First-principles data

Within SG4, rhombohedral NaO₆PbScTi (R3, No. 146) (remark: doubtful: it includes the strain energy of another functional's geometry) is found to have an enthalpy of mixing ΔH_mix from the R3 end members NaScPb₂O₆ and NaScTi₂O₆ of 7.831 meV atom⁻¹.